Calculated properties

[TPSS] Ta₂IrAl₃ (P6₃/mmc), P = 16 GPa: density of states within about 0.4 eV of the Fermi level = 0.487 states/eV per atom
[SevenNet-l3i5 (machine-learned potential)] Ag₂Li₂RhO₄ (C2/m): lowest optical phonon at the zone centre (negative if imaginary) = 65.95 cm⁻¹